DFT results

We ran r²SCAN on a germanium-for-tin substitution (Ge_Sn) in hexagonal Sn3Pd2RuMg3 in P-62m (1 in 9) and found that its DOS within ~0.4 eV of EF is 0.401 states/eV per atom.

When a neutral C-on-N antisite in Ti4NbC3N2 in R-3m (40-atom cell) is calculated with GGA-PBEsol, the DOS within ~0.4 eV of EF is 0.299 states/eV per atom.